| compound | symmetry | system | functional | remark | result |
|---|---|---|---|---|---|
| monoclinic HfO₂ | P2₁/c, monoclinic | vacant O site paired with an Al substitutional on Hf (Va_O–Al_Hf), O site surrounded by 3 Hf atoms averaging 2.08 Å away, m_tot(q = 0) = 1 μB, m_tot(q = -1) = 0 μB, q = -1 not in its ground-state configuration | DD-r2SCAN | - | mass-weighted atomic displacement between the relaxed 0 and -1 charge states 3.07 amu^½ Å; largest atomic displacement between the 0 and -1 charge states 0.17 Å |
| bare bixbyite-type Y₂O₃(111) | - | ligand transfer O* + MoF6 → O-MoF5* + F*, which hands F to a top Y atom (originally bonded to 5 O), 1.94 nm^2 surface supercell | r2SCAN+rVV10 | - | Bader atomic charge of the reacting yttrium atom in the transition-state structure 2.23 e; Bader atomic charge of the reacting oxygen atom in the transition-state structure -0.94 e; Bader atomic charge of the reacting molybdenum atom in the transition-state structure 3.06 e; Bader atomic charge of the reacting fluorine atom in the transition-state structure -0.83 e |
| OH-terminated SiO₂(101) (α-cristobalite, single silanols, 4.9 OH nm⁻²) | - | etch step (*O)3SiF + HCl(g) + NH3(g) → (*O)2SiClF + *OH + NH3(g) (HCl breaking the Si-O back bond, with NH3 as the proton's relay), supercell cross-section 1.63 nm² | r2SCAN+rVV10 | the saddle covers only a later part of the step | ΔE_ZPE of the transition state vs. separated reactants 0.20 eV |
| reaction Cu(hfac)2(g) + chd(g) → Cu(s) + 2 Hhfac(g) + C6H6(g) | - | Hhfac: hexafluoroacetylacetone (enol), chd: 1,3-cyclohexadiene, hfac: hexafluoroacetylacetonate | r2SCAN+rVV10//rev-vdW-DF2 | this method missed its lab check, putting depositions too far uphill | reaction energy without zero-point or thermal corrections -0.92 eV; reaction Gibbs energy at 200 °C with all gaseous species at partial pressures of 1 bar -1.79 eV; reaction Gibbs energy at 300 °C with all gaseous species at partial pressures of 1 bar -1.95 eV; reaction Gibbs energy at 400 °C with all gaseous species at partial pressures of 1 bar -2.12 eV |
| amorphous In-Ga-Zn oxide (In:Ga:Zn = 1:2:1) | - | Ga atom (bonded to 5 O; 3.65 Å from the defect) at an O vacancy (charge +2; the missing O was bonded to 2 Ga and 1 Zn; nearest metals Zn at 2.1 Å, Ga at 2.3 Å, Ga at 2.9 Å, Ga at 3.0 Å and Zn at 3.7 Å) | r²SCAN | such values missed their lab check; a learned potential made the glass | C_Q (e²qQ/h) of ⁷¹Ga 12.9 MHz; electric field gradient asymmetry parameter 0.72 |
| the reaction Hf(CH3O)(MeCp)2(CH3)(NH2)* → Hf(CH3O)(MeCp)2(NH2)* + CH3* on Hf/N-terminated HfN(100) | - | - | r2SCAN+rVV10//rev-vdW-DF2 | this method puts whole depositions too far uphill | reaction energy for separately adsorbed reactants and products -1.26 eV |
| Si | - | substitutional Se paired with substitutional Sb (Se_Si–Sb_Si), charge 0, spin 1/2, about C3v symmetry, nucleus: Si with 3 Si at 2.33 to 2.34 Å and 1 Se at 2.42 Å, with the most spin, mean of 3 alike | HSE06 | probably depends on the cell's size; the isotropic part lacks core polarization | eigenvalue of A(²⁹Si) closest to zero -11.1 MHz; ²⁹Si A-tensor principal component of second-largest magnitude -11.3 MHz; ²⁹Si A-tensor eigenvalue of greatest magnitude -44.3 MHz |
| reaction ScCp2Cl(g) + 5/2 SiH2Cl2(g) → ScSi(s) + 3/2 SiCl4(g) + 2 CpH(g) + 3/2 H2(g) | - | - | CCSD(T) with measured sublimation enthalpies and rev-vdW-DF2's formation energy of the solid | - | ΔH_rxn(298 K) 1.86 eV |
| orthorhombic Mo₂C | Pbcn, orthorhombic | Bᵢ migration, rate-limiting saddle for diffusion confined to the (010) plane, B bonded to 1 C, with host C atoms pushed off their ideal sites | r²SCAN | - | lowest of the three local vibrational mode energies of B (host atoms fixed) 73 meV; second-lowest of the three local vibrational mode energies of B (host atoms fixed) 78 meV; highest B vibrational frequency ħω in the rigid-lattice approximation 88 meV |
| monoclinic InGaZnO₄ | P2/m, monoclinic | antisite Zn on the Ga sublattice paired with antisite Ga on the Zn sublattice (Zn_Ga–Ga_Zn), cation-ordered structure, total magnetic moment 1 μB for q = +1 and 0 μB for q = 0, metastable configuration at q = 0 | HISS | the carrier changes its orbital on the way; such barriers missed their lab check, and real ones can be far lower | classical barrier to electron trapping by the defect in charge state +1, from configuration-coordinate curves 0.71 eV; electron capture barrier from Marcus theory (initial charge state +1) 0.94 eV; non-radiative hole-capture barrier by Marcus theory, starting from charge state 0 0.03 eV |
| rhombohedral perovskite LaAlO₃ | - | N substitutional on O paired with a N substitutional on O (N_O–N_O), charge +1, C1 symmetry, further mode above the host's phonon bands: the only one, largest on an O with 2 Al and 3 La as neighbours | r²SCAN | - | ω_harm 846 cm⁻¹ |
| cubic Cr₃Si | Pm3̄n, cubic | random distribution of Si on the Cr sublattice, 6.2 per 100 lattice sites, i.e. 8% of the Cr sublattice, ferromagnetic initialization | LDA on PBEsol geometries | - | DOS at EF 0.73 states/(eV atom) |